First-principles data

A Ga atom (bonded to 4 O; 3.35 Å from the defect) at an O vacancy holding two H (charge 0; as two H on metals; the missing O was bonded to 1 Ga and 2 Zn; nearest metals Zn at 1.7 Å, Ga at 2.2 Å, Zn at 2.6 Å, Zn at 3.3 Å and Ga at 3.7 Å) in reduced-density amorphous InGaZnO4 (ρ = 5.53 g cm⁻³) was studied in HSE06 on r²SCAN geometries (remark: such values missed their lab check; a learned potential made the glass; includes a lasting rearrangement of the glass), where its quadrupole coupling C_Q of ⁷¹Ga equals -13.6 MHz.
Within HSE06 on r²SCAN geometries, a Ga atom (bonded to 5 O; 3.78 Å from the defect) at an O vacancy holding two H (charge +2; as one H on metal and a hydroxyl; the missing O was bonded to 3 Ga; nearest metals Ga at 1.8 Å, Ga at 1.9 Å, Ga at 2.2 Å, Ga at 2.8 Å and Ga at 2.9 Å) in amorphous Ga2O3 (remark: such values missed their lab check; a learned potential made the glass) is found to have a quadrupole coupling C_Q of ⁷¹Ga of -19.2 MHz.
Within r2SCAN, a Ga atom (bonded to 4 O; 3.31 Å from the defect) at interstitial H (charge -1; as H on metal; nearest metals Ga at 1.5 Å, Ga at 2.7 Å, In at 2.8 Å, Ga at 3.0 Å and Ga at 3.0 Å) in a-InGaZnO (In:Ga:Zn = 1:2:1) (remark: such values missed their lab check; a learned potential made the glass; usually not the lowest form at this charge; includes a lasting rearrangement of the glass) is found to have a quadrupole coupling C_Q of ⁷¹Ga of 18.4 MHz and a field-gradient asymmetry η of 0.88.